## bare Ru(0001), band of the antisymmetric N-H stretch of NH2 bonded to two Ru (one mode per cell) at the reacting site after the step NH3 → NH2* + H* (NH3 dissociates at a bond to H), 1.0 nm² cell
DFT-PBEsol results
remark: not checked against measurements; the product may have lower forms
out-of-plane IR intensity per cell: 0.1 km/mol

## otherwise H-covered Ge(110), band of the rock of SiH2 bonded to Ge and Si (mixed with the rock of SiH3 bonded to Si; one mode per cell) at the reacting site after the step Si2H6(g) → Si2H5* + H* (at two bonded surface atoms (bare Ge and bare Ge)), 1.4 nm² cell
DFT-PBEsol results
remark: not checked against measurements; the product may have lower forms; less sure, as it couples to atoms that were held
out-of-plane IR intensity per cell: 0.5 km/mol

## Cu(111) with no preadsorbed species, band of the S-C stretch of CH2 bonded to C and S (mixed with the skeletal bend at CH2 bonded to C and S; one mode per cell) at the reacting site after the step EtSH → SEt* + H* (EtSH dissociates at a bond to H), 0.9 nm² cell
rev-vdW-DF2 results
remark: not checked against measurements; the product may have lower forms
out-of-plane IR intensity per cell: 0.3 km/mol

## otherwise H-covered Si(110), band of the Si-H stretch of SiH bonded to three Si (2 modes per cell) at the reacting site after the step SiH2Cl* → SiH* + HCl(g) (at two bonded surface atoms (Si-SiH2Cl and Si-H)), 1.3 nm² cell
DFT-PBEsol results
remark: not checked against measurements; the product may have lower forms; rough, from few k-points
IR intensity per cell summed over both in-plane directions: 100 km/mol

## hydroxylated α-Al2O3(0001) with a bridging OH density of 15.3 nm⁻², band of the O-H stretch of hydrogen-bonded OH bonded to two Al (the higher in wavenumber of 2 such; one mode per cell) at the reacting site after the step O-H* + Hf(MeCp)2Me(OMe) → O-Hf(MeCp)2(OMe)* + CH4, 1.4 nm² cell
r2SCAN+rVV10 results
remark: not checked against measurements; the product may have lower forms
out-of-plane IR intensity per cell: 140 km/mol

## hydroxylated α-cristobalite SiO2(101) (single silanols, 4.9 OH/nm²), band of the bend of OH bonded to Si (one mode per cell) at the reacting site after the step O-HfCl3* + H2S → O-HfCl2(SH)* + HCl (earlier: HfCl4 binds at O-H and loses Cl as HCl), 1.6 nm² cell
DFT-PBEsol results
remark: not checked against measurements; the product may have lower forms
out-of-plane IR intensity per cell: 23 km/mol

## clean Si0.75Ge0.25(001)-2×1, band of the bend of SiH bonded to two Cl and Si (the higher in wavenumber of 2 such; one mode per cell) at the reacting site after the step SiH2Cl2(g) → SiHCl2* + H* (at the two atoms of one dimer (bare Si and bare Si)), 2.4 nm² cell
rev-vdW-DF2 results
remark: not checked against measurements; the product may have lower forms
out-of-plane IR intensity per cell: 0.1 km/mol

## hydroxylated monoclinic HfO2(-111), with 2.3 terminal OH and 2.3 bridging OH per nm², band of the O-H stretch of OH bonded to Hf (one mode per cell) at the reacting site before the step O-H* + ZnEt2 → O-ZnEt* + C2H6, 1.3 nm² cell
r2SCAN+rVV10 results
remark: not checked against measurements
out-of-plane IR intensity per cell: 13 km/mol

## β-Si3N4(0001) with 6.0 NH2 and 6.0 NH per nm², band of the antisymmetric Si-C stretch of CH3 bonded to Si (mixed with the rock of CH3 bonded to Si; skeletal bend at Si bonded to two C, Cl and N; one mode per cell) at the reacting site after the step N-H* + SiMe3Cl → N-SiMe2Cl* + CH4, 1.5 nm² cell
DFT-PBEsol results
remark: not checked against measurements; the product may have lower forms
out-of-plane IR intensity per cell: 4.3 km/mol

## Si0.5Ge0.5(100)-(2×1) with the single dangling bond of every dimer atom passivated by H, band of the Ge-H stretch of GeH bonded to Ge and two Si (one mode per cell) at the reacting site before the step Si-H* + HfCl4 → Si-HfCl3* + HCl, 1.2 nm² cell
r2SCAN+rVV10 results
remark: not checked against measurements; this method's intensities are noisy on Si and Ge, and weak ones by twofold or more; one random arrangement of the alloy
out-of-plane IR intensity per cell: 28 km/mol

## hydroxylated monoclinic ZrO2(-111), with 4.5 bridging OH per nm², band of the O-H stretch of OH bonded to two Zr (6 modes per cell), 1.3 nm² cell
rev-vdW-DF2 results
remark: not checked against measurements
out-of-plane IR intensity per cell: 39 km/mol

## NH2/H-terminated AlN(10-10) (one NH2 on each surface Al, one H on each surface N), band of the symmetric C-H stretch of CH3 bonded to C (3 modes per cell) at the reacting site after the step N-H* + Hf(NEtMe)4 → N-Hf(NEtMe)3* + HNEtMe, 0.9 nm² cell
rev-vdW-DF2 results
remark: not checked against measurements; the product may have lower forms
out-of-plane IR intensity per cell: 1.8 km/mol

## W(110) with no preadsorbed species, band of the in-plane vibration of H bonded to three W (mixed with the up-and-down vibration of H bonded to three W; the higher in wavenumber of 2 such; one mode per cell) at the reacting site before the step Cl* + H* → HCl (earlier: HCl dissociates at a bond to H), 1.1 nm² cell
DFT-PBEsol results
remark: not checked against measurements
out-of-plane IR intensity per cell: 0.1 km/mol

## hydroxylated bixbyite-phase In2O3(111) with 3.4 × 10¹⁴ bridging OH per cm², band of the bend of OH bonded to three In (the higher in wavenumber of 2 such; one mode per cell) at the reacting site after the step O-H* + MoO2Cl2 → O-MoO2Cl* + HCl, 1.8 nm² cell
r2SCAN+rVV10 results
remark: not checked against measurements; the product may have lower forms
out-of-plane IR intensity per cell: 0.0 km/mol